Simulation summary

With r2SCAN+rVV10, we obtain for non-crystalline B48N44H8 (ρ = 2.924 g/cm³) (remark: a learned potential made the glass) an isotropic pressure of 8.8 GPa.